1. amorphous In-Zn oxide (In:Zn = 1:2), O atom (neighbours Zn at 1.95 Å (which has 4 O), Zn at 1.96 Å (4 O), In at 2.09 Å (5 O), Zn at 2.14 Å (4 O)), defect-free, quenched sample 7: LAK ΔSCF on r2SCAN geometries (remark: not checked against measurements; a learned potential made the glass) core-level O 1s binding-energy shift (relative to its element's mean in the defect-free film) 0.26 eV
2. scission of surface-bound Si(CH3)2 into surface-bound SiCH3 and CH3 on Pt(111): harmonic transition-state theory on RPBE//rev-vdW-DF2 log10 of the forward rate constant in s⁻¹ (200 °C) 6.6, log10 of the forward rate constant in s⁻¹ (300 °C) 7.6, log10 of the forward rate constant in s⁻¹ (400 °C) 8.2, log10 of the backward rate constant in s⁻¹ (300 °C, per site at unit coverages) 3.9
3. W diffusion along the coincidence interface of Ru(0001) with N-terminated TiN(111), matched at 16:13 surface cells, rotated by 13.9°, TiN strained by 0.3% and 0.3%: DFT-PBEsol (remark: the same calculation in r2SCAN missed its lab check; an idealized interface) segregation energy from its most stable site in bulk Ru (negative if bound) -1.07 eV
4. reaction Ni(Me-amd)2(g) → Ni(s) + 1/2 C2H4(g) + 4 HCN(g) + 3 CH4(g), Me-amd: N,N'-dimethylacetamidinate: ωB97M-V with measured sublimation enthalpies (remark: this method missed its lab check) reaction enthalpy at 298 K 2.04 eV
5. aqueous cleavage of the Si-Si bond of Si(NH2)3-SiH3 (a cluster model of silicon-rich nitride) by water, associative pathway in pure water, 3 extra explicit H2O: LC-ωPBE-D3(BJ)/SMD//B3LYP-D4 (remark: this method missed its lab check) Gibbs energy of the reactant complex relative to the separated reactants (25 °C) 10.4 kJ/mol, Gibbs energy of the first transition state relative to the separated reactants (Si-O forms and H transfer, 25 °C) 69.9 kJ/mol, Gibbs energy of the first intermediate relative to the separated reactants (adduct, 25 °C) -8.0 kJ/mol, Gibbs energy of the second transition state relative to the separated reactants (Si-Si breaks, 25 °C) 53.6 kJ/mol, Gibbs energy of the second intermediate relative to the separated reactants (with the bond broken and a new group on the center, 25 °C) 29.5 kJ/mol, Gibbs energy of the third transition state relative to the separated reactants (H transfer, 25 °C) 38.3 kJ/mol
6. gas-phase ligand exchange Ir(Me-amd)(CO)2 + Si2H6 → IrH(CO)2 + CH3NC(CH3)N(CH3)SiH2SiH3, Me-amd: N,N'-dimethylacetamidinate: r2SCAN-D4//ωB97X-D3(BJ) (remark: not checked against measurements) reaction enthalpy at 298 K 125.9 kJ/mol
7. ordered Hf0.5Zr0.5O2 (Pc, #7), O_i-Si_Hf complex, polar orthorhombic phase, Hf and Zr in alternate (001) planes, charge +1, spin 1/2, about C1 symmetry, nucleus: Zr with 7 O at 2.03 to 2.31 Å, 2.91 Å from the atom with the most spin: PBEsol on HSE06 geometries (remark: this charge is never the stable one; the isotropic part lacks core polarization) axial ⁹¹Zr hyperfine coupling b (A∥ = a + 2b) -1.79 MHz
8. TiSi2 (Cmcm), neutral Si vacancy, rich limits set by the pure elements or spontaneous vacancies, ignoring other compounds: optB86b-vdW on r2SCAN geometries (remark: not checked against measurements) formation energy (Ti-rich) 0.03 eV, formation energy (Si-rich) 0.88 eV